Within spin-polarised G₀W₀@HSE06 (with r2SCAN+U's spin-orbit coupling added), O₆SnV₂ [#12] is found to have a splitting of the conduction edge between the spins by G0W0 from HSE06 with spin-orbit coupling of 0.00 eV, a band gap by G0W0 from HSE06 with spin-orbit coupling of 2.35 eV and a margin from the conduction edge up to the lowest empty d level by G0W0 from HSE06 with spin-orbit coupling of 0.00 eV.
double perovskite CuO₆Sr₂Te was studied in spin-polarised G₀W₀@HSE06 (with r2SCAN+U's spin-orbit coupling added), where its splitting of the conduction edge between the spins by G0W0 from HSE06 with spin-orbit coupling equals 0.00 eV, its band gap by G0W0 from HSE06 with spin-orbit coupling equals 4.64 eV and its margin from the conduction edge up to the lowest empty d level by G0W0 from HSE06 with spin-orbit coupling equals 0.00 eV.
O₅Ti₄ [#87] was studied in spin-polarised G₀W₀@HSE06 (with PBEsol+U's spin-orbit coupling added), where its splitting of the conduction edge between the spins by G0W0 from HSE06 with spin-orbit coupling equals 0.00 eV, its band gap by G0W0 from HSE06 with spin-orbit coupling equals 0.63 eV and its margin from the conduction edge up to the lowest empty d level by G0W0 from HSE06 with spin-orbit coupling equals 0.00 eV.
Within spin-polarised G₀W₀@HSE06 (with r2SCAN+U's spin-orbit coupling added), Ge2MoO6 [C2/c] is found to have a splitting of the conduction edge between the spins by G0W0 from HSE06 with spin-orbit coupling of 0.75 eV, a band gap by G0W0 from HSE06 with spin-orbit coupling of 2.63 eV and a margin from the conduction edge up to the lowest empty d level by G0W0 from HSE06 with spin-orbit coupling of 0.00 eV.
Within spin-polarised G₀W₀@HSE06 (with PBEsol+U's spin-orbit coupling added), MgO₄V₂ [#88] is found to have a splitting of the conduction edge between the spins by G0W0 from HSE06 with spin-orbit coupling of 0.00 eV, a band gap by G0W0 from HSE06 with spin-orbit coupling of 3.25 eV and a margin from the conduction edge up to the lowest empty d level by G0W0 from HSE06 with spin-orbit coupling of 0.00 eV.
Within spin-polarised G₀W₀@HSE06 (with r2SCAN+U's spin-orbit coupling added), MnO₆Ti₂Zn [#146] is found to have a splitting of the conduction edge between the spins by G0W0 from HSE06 with spin-orbit coupling of 0.00 eV, a band gap by G0W0 from HSE06 with spin-orbit coupling of 4.11 eV and a margin from the conduction edge up to the lowest empty d level by G0W0 from HSE06 with spin-orbit coupling of 0.00 eV.
Within spin-polarised G₀W₀@HSE06 (with PBEsol+U's spin-orbit coupling added), murdochite-type MnNi₆O₈ [#225] is found to have a splitting of the conduction edge between the spins by G0W0 from HSE06 with spin-orbit coupling of 0.69 eV, a band gap by G0W0 from HSE06 with spin-orbit coupling of 3.95 eV and a margin from the conduction edge up to the lowest empty d level by G0W0 from HSE06 with spin-orbit coupling of 0.00 eV.
NiO₃Te [#62] was studied in spin-polarised G₀W₀@HSE06 (with r2SCAN+U's spin-orbit coupling added), where its splitting of the conduction edge between the spins by G0W0 from HSE06 with spin-orbit coupling equals 0.00 eV, its band gap by G0W0 from HSE06 with spin-orbit coupling equals 4.79 eV and its margin from the conduction edge up to the lowest empty d level by G0W0 from HSE06 with spin-orbit coupling equals 0.00 eV.
rhombohedral CuFeO₂ was studied in spin-polarised G₀W₀@HSE06 (with r2SCAN+U's spin-orbit coupling added), where its splitting of the conduction edge between the spins by G0W0 from HSE06 with spin-orbit coupling equals 0.00 eV, its band gap by G0W0 from HSE06 with spin-orbit coupling equals 1.76 eV and its margin from the conduction edge up to the lowest empty d level by G0W0 from HSE06 with spin-orbit coupling equals 0.00 eV.
tetragonal Cr₂FeO₄ was studied in spin-polarised G₀W₀@HSE06 (with PBEsol+U's spin-orbit coupling added), where its splitting of the conduction edge between the spins by G0W0 from HSE06 with spin-orbit coupling equals 0.05 eV, its band gap by G0W0 from HSE06 with spin-orbit coupling equals 3.09 eV and its margin from the conduction edge up to the lowest empty d level by G0W0 from HSE06 with spin-orbit coupling equals 0.00 eV.
9R-BaMnO3 [R-3m] was studied in spin-polarised G₀W₀@HSE06 (with PBEsol+U's spin-orbit coupling added), where its splitting of the conduction edge between the spins by G0W0 from HSE06 with spin-orbit coupling equals 0.00 eV, its band gap by G0W0 from HSE06 with spin-orbit coupling equals 4.18 eV and its margin from the conduction edge up to the lowest empty d level by G0W0 from HSE06 with spin-orbit coupling equals 0.00 eV.